First-principles data

r²SCAN gives Pd9AgSb2 in P4/mmm an average imaginary part of the interband relative permittivity (800–2500 nm) of 58.